First-principles data

Within PBEsol, Al diffusion along the coincidence interface of Rh(111) with Si-terminated 3C-SiC(111) (matched at 4:3 surface cells, rotated by 30°, SiC strained by 0.7% and 0.7%) (remark: the same calculation in r2SCAN missed its lab check; an idealized interface) is found to have an Al_Rh–V_Rh pair migration barrier along [-101] of 1.78 eV and an Al_Rh–V_Rh pair migration barrier along [1-21] of 1.78 eV.